Computed values

Compound, System, Theory, Remark, Shortest nonbonded distance from adsorbate F to surface Ge [Å], Largest change in Si-F bond length on adsorption [Å]
"SiF4 adsorbate on dimerized Si0.5Ge0.5(100), 2×1 reconstruction, every dimer atom carrying exactly one H", "molecular adsorption, coverage 0.82 nm⁻²", r2SCAN+rVV10, one random arrangement of the alloy, 3.33, 0.005